Simulation summary

crystal & space group & method & result \\
\hline
SrBiO3 & P21/c & r2SCAN & electron effective mass at 22° from the c axis 0.25 m_e; electron effective mass along b 0.47 m_e; m$_{n}$* at 22° to the bc-plane normal 0.65 m_e \\
CrSbO$_{5}$ & C2/c, monoclinic & r²SCAN+U & electron effective mass along b 3.0 m_e; electron effective mass at 8° from the a axis 4.0 m_e; electron effective mass along a direction 8° from the reciprocal axis c* 9.0 m_e \\